Computed values

tetragonal MgHfGa₂ (space group P4/mmm, No. 123)
functional: r2SCAN meta-GGA
density ρ: 8.128 g/cm^3
nearest-neighbor distance averaged over all atoms: 2.887 Å
unit-cell parameter a: 4.201 Å
length of lattice vector c: 3.962 Å
mean distance between the hafnium site and the 12 closest atoms: 2.915 Å

orthorhombic Nb₂W₂C₃ (space group Imm2, No. 44)
functional: r2SCAN meta-GGA
density ρ: 11.73 g/cm^3
nearest-neighbor distance averaged over all atoms: 2.127 Å
unit-cell parameter a: 4.366 Å
cell parameter along the b axis: 4.406 Å
length of lattice vector c: 8.673 Å
mean first-shell distance at the Nb site: 2.186 Å

AuGaTe2 (space group I-42d)
functional: r2SCAN meta-GGA
density ρ: 7.205 g/cm^3
nearest-neighbor distance averaged over all atoms: 2.675 Å
unit-cell parameter a: 6.260 Å
length of lattice vector c: 12.28 Å
mean distance between the gallium site and the 4 closest atoms: 2.657 Å

tetragonal SrMg₅N₂Sb₂ (space group I4/mmm, No. 139)
functional: r2SCAN meta-GGA
density ρ: 4.354 g/cm^3
nearest-neighbor distance averaged over all atoms: 2.412 Å
unit-cell parameter a: 6.267 Å
length of lattice vector c: 9.336 Å
mean nearest-neighbour (NN) distance of strontium for a coordination number of 2: 2.522 Å
mean nearest-neighbour (NN) distance of magnesium for a coordination number of 2: 2.208 Å

tetragonal SnC (space group P4₂/mnm, No. 136)
functional: r2SCAN meta-GGA
density ρ: 6.442 g/cm^3
nearest-neighbor distance averaged over all atoms: 2.158 Å
unit-cell parameter a: 6.148 Å
length of lattice vector c: 3.566 Å
mean nearest-neighbour (NN) distance of tin for a coordination number of 4: 2.186 Å

orthorhombic Sn₂STe (space group Pmn2₁, No. 31)
functional: r²SCAN+rVV10
density ρ: 5.774 g/cm^3
nearest-neighbor distance averaged over all atoms: 2.768 Å
unit-cell parameter a: 4.181 Å
cell parameter along the b axis: 11.59 Å
length of lattice vector c: 4.713 Å
mean distance between the tin site and the 3 closest atoms: 2.804 Å

tetragonal ZnFeSb (space group P4/nmm, No. 129)
functional: r2SCAN meta-GGA
remark: doubtful: a missing or small moment may come from starting with too little spin, or none
density ρ: 8.265 g/cm^3
nearest-neighbor distance averaged over all atoms: 2.557 Å
unit-cell parameter a: 4.116 Å
length of lattice vector c: 5.763 Å
mean distance between the zinc site and the 9 closest atoms: 2.728 Å

SnGe3Te4 (space group R3m)
functional: DFT (PBEsol)
density ρ: 6.353 g/cm^3
nearest-neighbor distance averaged over all atoms: 2.862 Å
unit-cell parameter a: 8.477 Å
length of lattice vector c: 10.67 Å
mean nearest-neighbour (NN) distance of germanium for a coordination number of 6: 3.034 Å
mean nearest-neighbour (NN) distance of tin for a coordination number of 6: 3.029 Å

orthorhombic V₂WGe₂Si₄ (space group C222, No. 21)
functional: r2SCAN meta-GGA
density ρ: 7.461 g/cm^3
nearest-neighbor distance averaged over all atoms: 2.482 Å
unit-cell parameter a: 4.670 Å
cell parameter along the b axis: 8.058 Å
length of lattice vector c: 6.426 Å
mean distance between the vanadium site and the 14 closest atoms: 2.774 Å

tetragonal Ag₂CoSiO₄ (space group I-42m, No. 121)
functional: r2SCAN meta-GGA
density ρ: 5.930 g/cm^3
nearest-neighbor distance averaged over all atoms: 1.860 Å
unit-cell parameter a: 4.349 Å
length of lattice vector c: 10.86 Å
mean distance between the cobalt site and the 4 closest atoms: 1.971 Å

rhombohedral Lu₂Sc₃AgSe₈ (space group R3m, No. 160)
functional: HSE06 hybrid DFT
density ρ: 5.483 g/cm^3
nearest-neighbor distance averaged over all atoms: 2.669 Å
unit-cell parameter a: 8.032 Å
length of lattice vector c: 19.91 Å
mean first-shell distance at the Lu site: 2.755 Å

tetragonal KZnHgGaSe₄ (space group I-4, No. 82)
functional: HSE06 hybrid DFT
density ρ: 5.012 g/cm^3
nearest-neighbor distance averaged over all atoms: 2.558 Å
unit-cell parameter a: 5.909 Å
length of lattice vector c: 13.11 Å
mean nearest-neighbour (NN) distance of zinc for a coordination number of 4: 2.523 Å
mean nearest-neighbour (NN) distance of mercury for a coordination number of 4: 2.716 Å

trigonal WSeS (space group P-3m1, No. 164), 4:4 superlattice
functional: r²SCAN+D3(BJ)
density ρ: 8.502 g/cm^3
nearest-neighbor distance averaged over all atoms: 2.467 Å
unit-cell parameter a: 3.229 Å
length of lattice vector c: 25.51 Å
mean nearest-neighbour (NN) distance of selenium for a coordination number of 3: 2.516 Å
mean nearest-neighbour (NN) distance of sulfur for a coordination number of 3: 2.418 Å

orthorhombic V₅Ag (space group Cmmm, No. 65)
functional: r2SCAN meta-GGA
density ρ: 7.237 g/cm^3
nearest-neighbor distance averaged over all atoms: 2.478 Å
unit-cell parameter a: 4.466 Å
cell parameter along the b axis: 12.28 Å
length of lattice vector c: 3.035 Å
mean distance between the silver site and the 14 closest atoms: 2.840 Å

monoclinic GaSbS₂ (space group P2/c, No. 13)
functional: r2SCAN meta-GGA
density ρ: 4.861 g/cm^3
nearest-neighbor distance averaged over all atoms: 2.490 Å
unit-cell parameter a: 8.322 Å
cell parameter along the b axis: 3.525 Å
length of lattice vector c: 6.133 Å
β (conventional cell): 103.9 degrees

tetragonal RbNaTl₂Si₂ (space group P4mm, No. 99)
functional: r2SCAN meta-GGA
density ρ: 5.282 g/cm^3
nearest-neighbor distance averaged over all atoms: 3.074 Å
unit-cell parameter a: 4.646 Å
length of lattice vector c: 8.350 Å
mean distance between the thallium site and the 4 closest atoms: 2.888 Å